First-principles data

Compound & Symmetry & System & Functional & Result & lab value \\
\hline
LiMg$_{11}$HgAu$_5$Al$_6$O$_{24}$ & P$\bar{1}$ & - & r²SCAN with independent particles and HSE06's gap & spread in the absorption edge across light polarizations 2.08 eV; IPA optical dielectric constant 4.91; theoretical maximum solar cell efficiency for a film 500 nm thick 10.6 % & - \\
Ti2O3 & Ibca & - & r²SCAN+U with independent particles and r²SCAN+U's gap & spread in the absorption edge across light polarizations 0.13 eV; IPA optical dielectric constant 6.20; absorption coefficient at 589 nm 14.04 per μm; theoretical maximum solar cell efficiency for a film 30 nm thick 5.7 % & Ti2O3 (R-3c): electronic permittivity = 27.7 (along c, IR reflectance oscillator fit) \\
ordered TlTa$_{0.5}$Nb$_{0.5}$O$_3$ & Imma & - & r²SCAN with independent particles and HSE06's gap & spread in the absorption edge across light polarizations 0.00 eV; IPA optical dielectric constant 6.32; theoretical maximum solar cell efficiency for a film 500 nm thick 9.4 %; absorption coefficient at 589 nm 6.45 per μm & - \\
aluminium antimonate & P$\bar{4}$2$_1$m & gap: G0W0, wavelength: 589, thickness: 500 & r²SCAN with independent particles and G0W0's gap & spread in the absorption edge across light polarizations 0.12 eV; absorption coefficient at 589 nm 0.00 per μm; theoretical maximum solar cell efficiency for a film 500 nm thick 1.3 %; IPA optical dielectric constant 3.36 & - \\
NiPdO$_3$ & R$\bar{3}$ & gap: own, wavelength: 496, thickness: 200 & r²SCAN+U with independent particles and r²SCAN+U's gap & spread in the absorption edge across light polarizations 0.00 eV; absorption coefficient at 496 nm 42.15 per μm; theoretical maximum solar cell efficiency for a film 200 nm thick 23.0 %; IPA optical dielectric constant 10.56 & - \\
W$_8$Mo$_3$Te$_6$S$_{16}$ & P321 & - & r²SCAN with independent particles and HSE06's gap & spread in the absorption edge across light polarizations 0.86 eV; IPA optical dielectric constant 12.58; theoretical maximum solar cell efficiency for a film 500 nm thick 28.1 %; absorption coefficient at 589 nm 8.55 per μm & - \\
Si$_3$As$_{11}$ & Pm & gap: HSE06, wavelength: 589, thickness: 500 & r²SCAN with independent particles and HSE06's gap & spread in the absorption edge across light polarizations 0.61 eV; absorption coefficient at 589 nm 10.66 per μm; theoretical maximum solar cell efficiency for a film 500 nm thick 23.9 %; IPA optical dielectric constant 12.46 & - \\
ordered NaCuSe$_{0.5}$S$_{0.5}$ & P$\bar{6}$m2 & - & r²SCAN+rVV10 with independent particles and HSE06's gap & spread in the absorption edge across light polarizations 2.79 eV; IPA optical dielectric constant 6.23; theoretical maximum solar cell efficiency for a film 500 nm thick 31.7 %; absorption coefficient at 589 nm 4.67 per μm & - \\
Cs$_8$Cd$_9$Te$_{15}$ & Cm & gap: HSE06, wavelength: 589, thickness: 500 & r²SCAN+rVV10 with independent particles and HSE06's gap & spread in the absorption edge across light polarizations 1.26 eV; absorption coefficient at 589 nm 1.58 per μm; theoretical maximum solar cell efficiency for a film 500 nm thick 21.9 %; IPA optical dielectric constant 5.99 & - \\
CaCuO$_2$ & Cmmm & - & r²SCAN+U with independent particles and r²SCAN+U's gap & spread in the absorption edge across light polarizations 1.23 eV; IPA optical dielectric constant 5.81; absorption coefficient at 589 nm 15.70 per μm; theoretical maximum solar cell efficiency for a film 50 nm thick 13.3 % & - \\
Nb$_2$V$_4$O$_9$ & P$\bar{3}$c1 & - & r²SCAN+U with independent particles and r²SCAN+U's gap & spread in the absorption edge across light polarizations 0.08 eV; IPA optical dielectric constant 9.37; absorption coefficient at 589 nm 46.61 per μm; theoretical maximum solar cell efficiency for a film 50 nm thick 22.1 % & - \\
CuSbTeSe & P2$_1$/m & - & r²SCAN with independent particles and HSE06's gap & spread in the absorption edge across light polarizations 0.24 eV; IPA optical dielectric constant 14.81; theoretical maximum solar cell efficiency for a film 30 nm thick 14.2 %; absorption coefficient at 589 nm 34.12 per μm & - \\